Computed values

C2N2S in Pbca, +2% biaxial strain in the (100) plane by RS-DDH => computed E_g (direct) 6.691 eV
Cu9In2Ge in #123, under biaxial strain of +2% in the (110) plane by HISS+SOC => cell volume per atom 14.0 Å³ per atom
Zr4O4TeS3 in #107 by SevenNet-0+D3(BJ) (machine-learned potential) => E_f -2.42 eV per atom
Sr2AgO2I in R-3m by DFT-HSE06 => computed band-gap energy 3.79 eV
Ta3W6Mo2 in #12 by HSEsol => computed band-gap energy 0.00 eV
La2AgAs2O in #12 by DFT-PBEsol => mass density 7.065 g/cm^3, average nearest-neighbour interatomic distance 2.463 Å, length of lattice vector a 15.03 Å, lattice parameter b 4.382 Å, unit-cell parameter c 10.80 Å, lattice parameter β (conventional cell) 133.2 deg
SrCa4Bi2O2 in #25 by DFT-HSE06 => computed band-gap energy 1.19 eV
CaRuCoO6 in P-31m by PET-OMat-S (machine-learned potential) => softest optical mode frequency at q = 0 (negative if unstable) 61.95 1/cm
HfZrNiCo in #216, lattice fixed to that of HfZrRuCo by DFT-r2SCAN => K_0 124 GPa
HfRuI6 in #162 by DFT (LDA) => cell volume per atom 32.9 Å³ per atom
P4Se2S3 in #15, lattice fixed to that of As4Se2S3 by r²SCAN-L => E_onset (α = 10 μm⁻¹) 1.525 eV, reflectance R at λ = 589 nm 28.66 %, refractive index n (λ = 589 nm) 3.115, refractive index n (λ = 193 nm) 2.089, imaginary refractive index (193 nm) 1.360
SrCaFeN2 in #12, uniaxial [100] strain of -1.5% by DFT-HSE06 => cell volume per atom 17.9 Å³ per atom
Ti2Mn2Rh2AlGe in #115 by DFT-HSE06 => magnetic moment 0.12 μ_B/atom
AuRhO2 in R-3m, +1.8% shear strain between [1-100] and [0001] by DFT-r2SCAN (remark: doubtful) => hole eff. mass (directional harmonic avg.) 2.138 m_e
P4SO6 in P21/c by r²SCAN+rVV10 => hole eff. mass (directional harmonic avg.) 1.008 m_e
Ca3In2O6 in #139, lattice fixed to that of Sr3In2O6 by DFT-r2SCAN => computed band-gap energy 1.35 eV
HgI in #139, P = 2 GPa by DD-RSH-CAM => computed E_g (direct) 2.444 eV
Ti3Co5Al4 in Pmm2, +3% biaxial strain in the (010) plane by DFT-r2SCAN (remark: doubtful) => DOS within ~0.4 eV of E_F 0.571 states/eV per atom, near-E_F spin polarization -1.99 %, largest local magnetic moment (spin contribution) 1.098 μB
Mg2Cd3S3Te2 in #160 by DFT-r2SCAN => average electron effective mass 0.19 m_e
NbPt in #221 by MACE-MPA-0 (machine-learned potential) => cell volume per atom 17.4 Å³ per atom
GeS2 in #194 by RPA@r²SCAN => E_f 0.03 eV per atom [lab value: GeS2 (phase not stated): formation enthalpy -125.4 kJ/mol (298 K)]
YNiCu in #51, (100) plane strained biaxially by +2%, remaining dimensions unchanged by SCAN+rVV10 => DOS within ~0.2 eV of E_F 0.627 states/eV per atom
ε-In2S3, uniaxial [11-20] strain of +0.5% by DFT-r2SCAN => average electron effective mass 0.10 m_e
FeCo8 in #139, uniaxial [110] strain of -1% by DFT-PBEsol => magnetic moment 1.70 μ_B/atom
MgAl2Se2S2 in C2 by DFT-HSE06 => cell volume per atom 23.5 Å³ per atom
Ca2Co2SiN in Immm by DFT-r2SCAN => cell volume per atom 16.5 Å³ per atom
CrIn12 in #204 by DFT-PBEsol (remark: not the ground state) => softest optical mode frequency at q = 0 (negative if unstable) 45.61 1/cm
anti-ThCr2Si2-type Gd2BiO2, under biaxial strain of +2% in the (001) plane by HSE12s => cell volume per atom 21.5 Å³ per atom
AgCuIn2 in P-6m2, on the lattice of PdCuIn2 by DFT-PBEsol => DOS within ~0.2 eV of E_F 0.298 states/eV per atom, mean Fermi velocity ⟨v_F⟩ 10.05 10⁵ m/s
Sn2Si5C in #82, under biaxial strain of +3.6% in the (001) plane by vdW-DF-cx => cell volume per atom 20.9 Å³ per atom
CaMgAg2Al2 in #164 by SevenNet-0 (machine-learned potential) (remark: doubtful: it relaxed to a cell whose proportions differ from the given one's by over 8%) => Voigt–Reuss–Hill shear modulus 16.50 GPa, aggregate Young's modulus Y (VRH) 44.51 GPa, C11 102.3 GPa, C12 54.31 GPa, C13 39.67 GPa, C33 41.17 GPa
FePt2Rh in #119 by HISS => magnetic moment 1.39 μ_B/atom